Compound & System & Functional & Lowest optical phonon frequency at Γ (imaginary shown as negative) [1/cm] \\
\hline
α-Zr & -3.6% biaxial strain in the (0001) plane, other dimensions held & ADP (force field) & 83.07 \\